Simulation summary

## Ge(OH) + H⁺ + 2e⁻ channel in the electron ionization of gas-phase GeH(OH)
CCSD(T)//ωB97X-D3(BJ) results
remark: not checked against measurements
minimum energy thermochemically required for the reaction at 0 K: 16.49 eV

## the aqueous cleavage of the Si-Cl bond of SiH(SiH3)2-Cl (a cluster model of silicon after a halogen's etch) by F⁻, 3 further explicit waters, etchant at 1 mol/L, associative path
DLPNO-CCSD(T)/CBS//B3LYP-D4 plus ωB97M-V/SMD solvation results
remark: this method missed its lab check; rough, as its top isn't a saddle
activation free energy at 25 °C (largest rise from the reactants or any earlier minimum): 36.0 kJ mol⁻¹
log₁₀(k_TST/s⁻¹) per bond (25 °C, [etchant] = 1 M): 6.5

## aniline adsorbed on α-cristobalite SiO2(101) with 4.9 F per nm², coverage 0.61 × 10¹⁴ cm⁻², molecular state
RPBE-D3//r²SCAN+rVV10 results
remark: not checked against measurements
binding energy to the surface (negative if bound): -0.44 eV

## interstitial H near the interface of SiO2 with the ±c faces of 4H-SiC, 4.1 Å into the amorphous SiO2 from interface 2, the C face, (000-1), of 4H-SiC against SiO2, bonded to 1 O at charge +1, bonded to 1 Si at charge -1
HISS results
remark: one site in one model; one charge is only metastable; the same calculation in HSE06 missed its lab check
defect level (+1/0) above EV of 4H-SiC: 4.10 eV

## clean, flat (0001) facet of R-3m-structured CaSi2 with Si termination, terminated with the top layer 0.95 Å above the next ((Si)) layer, (1×1) surface cell
LAK + Boltzmann transport results
remark: the same calculation in r2SCAN missed its lab check on pure metals
1 - p (0 for a specular surface): 0.061
(ρ_film − ρ0)·t/2 for a thick film with two identical surfaces: 2.50 μΩ cm nm
diffuse scattering fraction 1 - p before relaxation (0 for specular scattering): 0.061
(ρ_film − ρ0)·t/2 for a thick film with two identical, totally diffuse surfaces: 41.18 μΩ cm nm

## hydroxylated monoclinic HfO2(-111) with terminal and bridging OH coverages of 2.3 and 2.3 per nm², in which 1.5 OH per nm² have been replaced by F, reaction OH(surface) + HF(g) → F(surface) + H2O(g), A = 1.31 nm² per surface cell
HSE06//r²SCAN+rVV10 results
remark: not checked against measurements
mean ΔE_rxn from zero up to this coverage: -0.58 eV
mean differential reaction energy over the coverage step from 0.8 per nm² to this coverage: -0.54 eV

## the reaction SiH3F* → SiH2F* + H* on Si-terminated TaSi2(10-12)
r²SCAN+rVV10//rev-vdW-DF2 results
remark: the same calculation in rev-vdW-DF2 missed its lab check
ETS − EIS, with the adsorbed reactant as initial state: 0.09 eV
transition-state energy relative to the gas-phase reactant: -1.03 eV

## β-Si3N4(0001) (NH2: 6.0 nm⁻², NH: 6.0 nm⁻²), gain peak (mostly the symmetric C-H stretch of CH3 bonded to Si) in the infrared difference spectrum (after less before, reacting groups only, field normal to the surface, 20 cm-1 line width) of the step N-H* + SiMe2(NMe2)2 → N-SiMe2(NMe2)* + HNMe2, A_cell = 1.5 nm²
r²SCAN+rVV10 results
remark: such values missed their lab check in r2SCAN+rVV10; the product may have lower forms
harmonic frequency ω: 2999 cm-1